DFT results

At the GGA-PBEsol level, the cubic CrMn2Si (110) surface [Fm-3m, #225] (thickness t = 3.9 Å) (remark: doubtful) shows a mean distance to the nearest neighbour of 2.300 Å, a distance between the film's outermost nuclei of 2.306 Å and a shortest distance between two atoms of 2.267 Å.